Relaxed structures from a DFT study of these cases:
- pentakis(dimethylamido)tantalum adsorbed on a full inhibitor layer of aniline (bound by aniline → C6H6N* + ½ H2; 5.4 per nm²) on bare Cu(111)
- the reaction Ta(NMe2)5 → Ta(NMe2)4* + NMe2* (Ta(NMe2)5 = pentakis(dimethylamido)tantalum) at a full inhibitor layer of aniline (bound by aniline → C6H6N* + ½ H2; 5.4 per nm²) on bare Cu(111)
- the reaction [C6H5N]H* + Ta(NMe2)5 → [C6H5N]Ta(NMe2)4* + HNMe2 (Ta(NMe2)5 = pentakis(dimethylamido)tantalum) at a full inhibitor layer of aniline (bound by aniline → C6H6N* + ½ H2; 5.4 per nm²) on bare Cu(111)
- pentakis(dimethylamido)tantalum adsorbed on a full inhibitor layer of aniline (bound by aniline → C6H6N* + ½ H2; 5.4 per nm²), less one molecule per cell, on bare Cu(111)
- the reaction [C6H6N]* + Ta(NMe2)5 → NMe2* + [C6H6N]Ta(NMe2)4 (Ta(NMe2)5 = pentakis(dimethylamido)tantalum) at a full inhibitor layer of aniline (bound by aniline → C6H6N* + ½ H2; 5.4 per nm²), less one molecule per cell, on bare Cu(111)
- the reaction Ta(NMe2)5 → C10H29N5Ta* + H* (by C-H scission; Ta(NMe2)5 = pentakis(dimethylamido)tantalum) at a full inhibitor layer of aniline (bound by aniline → C6H6N* + ½ H2; 5.4 per nm²), less one molecule per cell, on bare Cu(111)

They can include metastable forms and reference structures, such as a clean host or a free molecule. Learned potentials proposed many of the starting structures, and made any amorphous part.

A slab (C52Cu108H72N12Ta), relaxed in r2SCAN+rVV10 with the first 54 atoms held:
245
Lattice="13.0813 0 0 -6.5407 11.3288 0 0 0 32.5" pbc="T T F"
Cu 2.907 0 6
Cu 7.267 0 6
Cu 11.628 0 6
Cu 0.727 1.259 6
Cu 5.087 1.259 6
Cu 9.448 1.259 6
Cu -1.454 2.518 6
Cu 2.907 2.518 6
Cu 7.267 2.518 6
Cu 0.727 3.776 6
Cu 5.087 3.776 6
Cu 9.448 3.776 6
Cu -1.454 5.035 6
Cu 2.907 5.035 6
Cu 7.267 5.035 6
Cu -3.634 6.294 6
Cu 0.727 6.294 6
Cu 5.087 6.294 6
Cu -1.454 7.553 6
Cu 2.907 7.553 6
Cu 7.267 7.553 6
Cu -3.634 8.811 6
Cu 0.727 8.811 6
Cu 5.087 8.811 6
Cu -5.814 10.07 6
Cu -1.453 10.07 6
Cu 2.907 10.07 6
Cu 1.454 0 8.056
Cu 5.814 0 8.056
Cu 10.174 0 8.056
Cu -0.727 1.259 8.056
Cu 3.634 1.259 8.056
Cu 7.994 1.259 8.056
Cu 1.454 2.518 8.056
Cu 5.814 2.518 8.056
Cu 10.174 2.518 8.056
Cu -0.727 3.776 8.056
Cu 3.634 3.776 8.056
Cu 7.994 3.776 8.056
Cu -2.907 5.035 8.056
Cu 1.454 5.035 8.056
Cu 5.814 5.035 8.056
Cu -0.727 6.294 8.056
Cu 3.634 6.294 8.056
Cu 7.994 6.294 8.056
Cu -2.907 7.553 8.056
Cu 1.454 7.553 8.056
Cu 5.814 7.553 8.056
Cu -5.087 8.811 8.056
Cu -0.727 8.811 8.056
Cu 3.634 8.811 8.056
Cu -2.907 10.07 8.056
Cu 1.454 10.07 8.056
Cu 5.814 10.07 8.056
Cu 10.89 1.234 10.049
Cu 6.545 1.221 10.104
Cu 2.181 1.273 10.135
Cu 0.002 2.486 10.096
Cu 4.349 2.499 10.086
Cu 8.738 2.549 10.093
Cu -2.154 3.781 10.103
Cu 2.158 3.774 10.115
Cu 6.496 3.753 10.1
Cu 4.314 4.997 10.128
Cu 8.736 5.02 10.091
Cu -0.016 5.052 10.131
Cu -2.186 6.25 10.135
Cu 2.179 6.311 10.099
Cu 6.542 6.271 10.053
Cu 4.354 7.534 10.083
Cu 0.01 7.554 10.144
Cu -2.194 8.792 10.095
Cu 2.153 8.799 10.099
Cu 6.507 8.781 10.104
Cu -4.352 10.04 10.12
Cu 4.367 10.035 10.074
Cu -6.52 11.321 10.089
Cu -2.226 11.292 10.139
Cu 2.132 11.327 10.063
Cu -4.324 7.526 10.163
Cu -0.049 10.061 10.176
Cu 11.605 2.417 12.049
Cu 5.118 6.233 12.041
Cu 2.912 10.149 11.992
Cu 5.103 1.205 12.055
Cu 9.445 1.266 12.051
Cu 7.28 2.496 12.074
Cu 0.674 3.694 12.071
Cu 7.246 4.989 12.056
Cu 2.82 5.119 12.141
Cu -1.449 7.503 12.054
Cu 7.254 7.505 12.082
Cu 2.982 7.62 12.14
Cu 7.231 9.989 12.063
Cu 5.077 11.302 12.069
Cu 2.798 0.037 12.177
Cu 0.671 1.222 12.242
Cu 2.978 2.595 12.161
Cu 9.511 3.738 12.154
Cu 9.389 6.226 12.243
Cu 0.75 6.395 12.174
Cu 5.094 8.804 12.249
Cu 0.758 8.879 12.248
Cu -1.578 10.012 12.224
Cu 7.255 0.023 12.283
Cu 5.135 3.738 12.253
Cu -3.66 8.708 12.279
H -0.549 4.443 13.396
N 9.846 4.855 13.733
N 1.78 0.74 13.848
N 3.944 3.315 13.845
N 1.71 5.768 13.814
N 3.926 8.289 13.832
H -2.342 5.308 13.915
N -2.63 9.461 13.903
H 6.015 6.592 13.976
N 0.771 10.29 13.963
H 9.684 0.24 14.06
H 4.784 0.763 14.106
H 2.27 1.592 14.112
H 3.551 4.213 14.123
H 8.364 2.71 14.238
H -0.722 7.553 14.213
H 3.336 9.047 14.168
H 6.924 9.743 14.184
H -3.244 10.226 14.18
H 2.29 6.447 14.3
H -0.147 9.988 14.283
C -0.073 4.22 14.365
C 1.066 4.952 14.737
H -1.65 2.893 14.948
C 5.48 6.744 14.918
C 1.298 0.187 15.036
C 4.76 1.338 15.034
C 4.364 2.68 15.01
C 9.246 4.55 14.955
C 4.376 7.605 14.957
C 2.788 11.203 15.027
C 8.465 3.374 15.095
C -1.266 7.818 15.125
C -2.284 8.783 15.073
C 7.128 10.309 15.098
C 1.554 10.532 15.089
C -0.763 3.425 15.276
H 11.065 0.598 16.042
H 6.851 5.522 15.978
H -3.098 6.266 16
C 1.478 4.862 16.079
C 9.423 5.347 16.085
C 5.988 6.165 16.064
C 10.106 0.1 16.153
C 5.053 0.698 16.223
C 1.549 0.851 16.249
H 2.093 1.789 16.23
C 4.353 3.369 16.235
H 4.111 4.42 16.238
C 3.755 7.796 16.205
H -1.231 10.981 16.21
H 7.268 2.13 16.338
C 7.869 3.03 16.282
H -0.089 6.511 16.333
C -0.883 7.242 16.329
H 2.882 8.433 16.263
H 6.168 8.849 16.324
C -2.926 9.1 16.289
H -3.718 9.837 16.287
C 6.696 9.79 16.31
H 2.321 5.461 16.405
C 1.14 10.102 16.369
H 0.225 9.53 16.464
C -0.352 3.366 16.598
C 0.768 4.097 16.99
H -0.9 2.771 17.316
C 8.83 5.014 17.314
C 5.409 6.421 17.304
C 4.996 1.38 17.434
C 4.66 2.729 17.423
C 8.017 3.85 17.428
C 4.277 7.229 17.359
C 3.132 11.01 17.406
C 1.097 0.341 17.452
C -1.505 7.587 17.524
C -2.541 8.518 17.485
C 1.913 10.345 17.493
C 6.939 10.467 17.501
H 1.092 4.07 18.027
H 8.822 5.777 18.09
H 5.836 5.99 18.202
H 4.653 3.301 18.346
H 7.317 3.721 18.25
H 3.794 7.441 18.309
H 3.741 11.176 18.286
H 1.274 0.911 18.357
H 5.227 0.868 18.359
Cu 9.713 3.496 18.428
H -3.069 8.798 18.392
H 6.577 10.065 18.441
H -1.206 7.112 18.451
H 1.573 9.964 18.451
H 11.82 1.369 18.815
H 7.571 1.167 18.945
H -0.505 10.494 19.31
H 4.064 5.028 19.57
H 3.389 1.501 19.678
C 11.681 1.8 19.806
N 10.674 2.815 19.815
C 7.606 1.254 20.035
H 6.594 4.997 19.957
H -0.411 2.188 20.136
H 2.595 0.034 20.248
H 7.787 2.302 20.284
H 8.471 0.684 20.394
C -0.427 10.69 20.386
H 11.444 0.962 20.496
C 2.776 1.087 20.492
H 1.818 1.621 20.484
H 3.063 3.957 20.558
C 3.941 4.603 20.572
N 6.373 0.769 20.651
H 0.392 10.075 20.778
H -1.357 10.373 20.862
N 5.126 3.856 20.975
C 6.326 4.682 20.972
C 10.476 3.311 21.144
H 9.727 4.109 21.166
H 3.752 5.431 21.268
H 7.179 4.138 21.388
Ta 5.211 1.998 21.617
H -1.679 3.731 21.586
H 6.174 5.583 21.578
N 3.442 1.227 21.787
H 10.141 2.517 21.85
H -4.067 10.958 22.756
C 2.674 0.698 22.895
H 1.706 1.208 22.971
H 7.644 0.802 23.141
N 6.03 2.114 23.394
H 3.219 0.833 23.829
C 7.251 1.497 23.881
H 4.579 3.543 23.943
H 8.017 2.254 24.089
C 5.483 3.075 24.342
H 6.207 3.87 24.561
H 7.064 0.948 24.813
H 5.22 2.585 25.288

A slab (C38Cu108H42N7), relaxed in r2SCAN+rVV10 with the first 54 atoms held:
195
Lattice="13.0813 0 0 -6.5407 11.3288 0 0 0 32.5" pbc="T T F"
Cu 2.907 0 6
Cu 7.267 0 6
Cu 11.628 0 6
Cu 0.727 1.259 6
Cu 5.087 1.259 6
Cu 9.448 1.259 6
Cu -1.454 2.518 6
Cu 2.907 2.518 6
Cu 7.267 2.518 6
Cu 0.727 3.776 6
Cu 5.087 3.776 6
Cu 9.448 3.776 6
Cu -1.454 5.035 6
Cu 2.907 5.035 6
Cu 7.267 5.035 6
Cu -3.634 6.294 6
Cu 0.727 6.294 6
Cu 5.087 6.294 6
Cu -1.454 7.553 6
Cu 2.907 7.553 6
Cu 7.267 7.553 6
Cu -3.634 8.811 6
Cu 0.727 8.811 6
Cu 5.087 8.811 6
Cu -5.814 10.07 6
Cu -1.453 10.07 6
Cu 2.907 10.07 6
Cu 1.454 0 8.056
Cu 5.814 0 8.056
Cu 10.174 0 8.056
Cu -0.727 1.259 8.056
Cu 3.634 1.259 8.056
Cu 7.994 1.259 8.056
Cu 1.454 2.518 8.056
Cu 5.814 2.518 8.056
Cu 10.174 2.518 8.056
Cu -0.727 3.776 8.056
Cu 3.634 3.776 8.056
Cu 7.994 3.776 8.056
Cu -2.907 5.035 8.056
Cu 1.454 5.035 8.056
Cu 5.814 5.035 8.056
Cu -0.727 6.294 8.056
Cu 3.634 6.294 8.056
Cu 7.994 6.294 8.056
Cu -2.907 7.553 8.056
Cu 1.454 7.553 8.056
Cu 5.814 7.553 8.056
Cu -5.087 8.811 8.056
Cu -0.727 8.811 8.056
Cu 3.634 8.811 8.056
Cu -2.907 10.07 8.056
Cu 1.454 10.07 8.056
Cu 5.814 10.07 8.056
Cu -2.183 6.281 10.049
Cu 6.549 1.228 10.109
Cu 10.888 1.227 10.067
Cu 2.178 1.276 10.13
Cu -0.005 2.469 10.105
Cu 4.365 2.509 10.087
Cu 8.706 2.509 10.067
Cu 2.186 3.768 10.109
Cu 10.894 3.756 10.067
Cu 0.005 5.04 10.091
Cu 8.683 5.017 10.08
Cu 2.168 6.276 10.073
Cu 6.536 6.288 10.142
Cu 4.379 7.534 10.066
Cu 8.696 7.559 10.147
Cu -2.19 8.788 10.084
Cu 2.148 8.837 10.073
Cu 6.543 8.768 10.11
Cu -4.355 10.042 10.117
Cu 4.383 10.018 10.114
Cu -0.046 10.066 10.15
Cu -6.526 11.32 10.089
Cu -2.224 11.305 10.131
Cu 2.155 11.317 10.099
Cu 6.501 3.791 10.167
Cu 4.335 5.023 10.176
Cu 0.032 7.553 10.158
Cu -3.572 6.22 12.015
Cu 2.879 7.618 11.967
Cu 7.239 10.027 12.044
Cu 5.106 1.207 12.061
Cu 9.447 1.269 12.08
Cu 7.292 2.504 12.101
Cu 11.59 2.48 12.106
Cu 0.673 3.716 12.051
Cu 9.45 3.736 12.105
Cu -1.467 4.977 12.08
Cu 4.986 6.282 12.14
Cu -1.45 7.472 12.067
Cu 2.967 10.079 12.09
Cu 5.085 11.316 12.083
Cu 2.813 0.058 12.176
Cu 2.966 2.569 12.157
Cu 7.288 5.039 12.209
Cu 2.771 5.096 12.183
Cu -3.619 8.742 12.193
Cu 0.722 8.825 12.237
Cu 5.136 8.785 12.218
Cu -1.54 10.019 12.175
Cu 0.664 1.245 12.272
Cu 5.108 3.764 12.274
Cu 0.679 6.297 12.265
Cu 0.737 11.326 12.252
H 7.771 7.318 13.353
N 3.97 3.224 13.849
N 5.167 7.537 13.767
N -2.684 9.479 13.832
N 0.707 10.121 13.837
N 1.797 0.669 13.857
N 1.792 5.836 13.894
H 9.599 0.075 14.03
C 7.367 6.521 13.978
H 7.51 9.412 14.041
H 6.101 1.573 14.06
H -0.012 3.821 14.06
H -3.097 10.379 14.074
H 2.216 1.537 14.185
H 3.37 3.986 14.163
H 2.316 6.657 14.188
H -1.906 6.928 14.216
H 4.334 7.668 14.334
H -0.209 9.971 14.255
H 9.287 5.625 14.375
C 6.007 6.619 14.375
C 8.227 5.609 14.613
C 1.676 9.959 14.837
C 2.905 10.635 14.791
C 5.556 1.734 14.993
C 4.437 2.575 15.001
C 0.369 4.181 15.02
C -2.318 8.89 15.035
C -5.605 9.977 14.978
C -5.21 11.319 14.995
C 1.293 5.235 15.052
C -1.909 7.538 15.122
C 5.565 5.752 15.395
C 7.755 4.734 15.58
H 4.528 5.802 15.716
H 4.823 10.973 15.689
C 3.878 10.445 15.765
C 1.433 9.127 15.941
H 8.418 4.016 16.046
C 6.421 4.831 15.974
H 0.491 8.594 16
H 6.944 0.561 16.118
H -0.839 2.799 16.108
H 6.834 8.273 16.099
C 7.113 9.319 16.143
C 1.297 0.654 16.232
C 6.056 1.18 16.163
C 3.818 2.81 16.24
C -0.121 3.608 16.183
C -2.336 9.642 16.216
H -2.647 10.68 16.183
H 1.582 1.695 16.269
H 2.954 3.464 16.282
C 1.709 5.679 16.321
H -1.209 5.938 16.338
C -1.522 6.973 16.313
H 2.42 6.494 16.381
H 6.047 4.179 16.753
C 3.626 9.611 16.848
C 2.388 8.978 16.936
C 0.927 0 17.394
C 5.442 1.439 17.386
C 4.312 2.25 17.409
C 0.301 4.059 17.432
C -1.91 9.095 17.436
C 7.115 9.985 17.365
C 1.224 5.101 17.485
C -1.488 7.737 17.506
H 4.374 9.479 17.619
H 7.214 6.548 17.693
H 2.164 8.347 17.79
Cu -3.347 7.864 18.245
H 0.925 0.547 18.331
H 5.844 1.02 18.3
H 3.81 2.463 18.348
H -0.084 3.61 18.339
H 6.863 9.457 18.275
H -1.752 9.768 18.274
H 1.574 5.47 18.443
H -0.942 7.358 18.365
C 7.129 6.759 18.756
H 6.216 7.367 18.91
N 8.307 7.414 19.247
H 6.946 5.802 19.276
C 8.208 7.706 20.651
H 7.353 8.373 20.867
H -3.97 8.194 21.019
H 8.046 6.794 21.25

A molecule (C14H30N5Ta), relaxed in r2SCAN+rVV10:
50
C14H30N5Ta
N 0.362 -0.971 -1.262
C -0.325 -2.172 -1.284
C -0.829 -2.736 -0.099
C -1.55 -3.92 -0.127
C -1.781 -4.588 -1.325
C -1.265 -4.055 -2.502
C -0.549 -2.868 -2.485
H 0.783 -0.795 -2.167
H -0.638 -2.235 0.843
H -1.929 -4.331 0.802
H -2.343 -5.514 -1.341
H -1.425 -4.566 -3.445
H -0.161 -2.455 -3.411
Ta 0.316 0.599 0.119
C -2.319 0.113 1.526
N -1.649 0.287 0.256
C -2.567 0.232 -0.86
H -3.098 0.872 1.69
H -1.609 0.182 2.353
H -2.804 -0.872 1.574
H -2.028 0.318 -1.805
H -3.309 1.042 -0.811
H -3.113 -0.721 -0.872
C 2.72 0.829 -1.764
N 1.558 1.484 -1.204
C 1.214 2.673 -1.953
H 2.552 0.483 -2.799
H 3.01 -0.036 -1.167
H 3.573 1.52 -1.796
H 2.062 3.371 -1.997
H 0.373 3.189 -1.487
H 0.936 2.441 -2.993
C -1.178 3.213 1.152
N 0.017 2.413 0.997
C 1.182 3.188 1.393
H -2.049 2.673 0.789
H -1.1 4.157 0.593
H -1.347 3.486 2.205
H 1.299 4.088 0.772
H 1.092 3.523 2.436
H 2.094 2.597 1.301
C 1.261 0.115 2.984
N 1.293 -0.296 1.589
C 2.194 -1.427 1.407
H 0.617 0.983 3.115
H 0.89 -0.698 3.621
H 2.269 0.374 3.338
H 3.229 -1.145 1.645
H 1.915 -2.251 2.076
H 2.152 -1.791 0.383
